RPBE gives H in an interstitial site at the commensurate RuAl(110)/3C-SiC(111) interface with Si termination on the SiC side (one solute atom per 1.64 nm², matched at 13:20 surface cells, rotated by 16.1°, SiC strained by 0.8% and -1.3%) (remark: not checked against measurements; an idealized interface, with no sites tried inside the SiC) a minimum segregation energy over all sites, referenced to an interstitial site in bulk RuAl (negative = attractive) of -0.67 eV.

DFT-PBEsol gives interstitial B at the Σ3 (112)[1-10] symmetric tilt grain boundary in CsCl-type RuAl (one solute atom per 0.87 nm²) (remark: not checked against measurements) a minimum segregation energy over all sites, referenced to an interstitial site in bulk RuAl (negative = attractive) of -1.36 eV.

RPBE predicts that interstitial H segregated to the RuAl(110)/WC-structured TaN(0001) interface with Ta termination of the TaN (one solute atom per 1.51 nm², matched at 6:10 surface cells, rotated by 24.7°, TaN strained by 1.6% and -0.5%) (remark: not checked against measurements; an idealized interface, with no sites tried inside the TaN) has a minimum segregation energy over all sites, referenced to an interstitial site in bulk RuAl (negative = attractive) of -0.41 eV.